DFT results

At the PBEsol level, S substituting for Te in Ti5Te4 [I4/m] (1 in 12) shows a mean density of states in a window of roughly ±0.4 eV centred on E_F of 0.815 states/eV per atom.